Computed values

When Sr3GeO5 in I4cm is calculated with r²SCAN, the bulk modulus is 82 GPa. We ran HSE06 on AuAgTeS3 in P2_1/c and found that its calculated least direct gap is 1.70 eV and its calculated band gap with spin-orbit coupling is 1.66 eV. When HgCd3Se4 in Pmn21 is calculated with r2SCAN+rVV10, the density is 6.20 g/cm³, the energy above competing phases is 11 meV/atom and the cohesive energy is 2.54 eV/atom. We ran r2SCAN+rVV10, against HSE06's band edges on interstitial Zn (Zn_i) in ordered Sb2Se1.5S1.5 in Pmc2_1 and found that its defect's donor level, below the conduction-band bottom is 0.54 eV and its defect's deepest level, from the nearer band edge is 0.54 eV. We ran r2SCAN+rVV10 on HfBa2S4 in I4/mmm and found that its density is 5.06 g/cm³, its energy above competing phases is 1 meV/atom and its cohesive energy is 5.61 eV/atom. When the (100) surface of TiVCu2 in P4/nmm is calculated with r²SCAN, the work function is 3.79 eV. When InPd2Hf2(100) surface in P4/mbm is calculated with r²SCAN, the surface energy is 1.74 J/m². When Pt7Rh16Sc(11-2) surface in Cm is calculated with r²SCAN, the surface energy is 2.37 J/m². We ran r2SCAN+rVV10 on Cd4ZnTe5 in I-4 and found that its formation energy is -0.52 eV per atom. When the (110) surface of Mg2HfIn3 in P4/mmm is calculated with r²SCAN, the surface energy is 0.87 J/m². When MoTa2N2 in P4/nmm is calculated with r²SCAN, the formation energy is -0.95 eV per atom. When ordered Mg0.5Cd0.5Te0.75Se0.25 in C2 is calculated with r²SCAN, the shear modulus is 14 GPa and the Young's modulus is 39 GPa.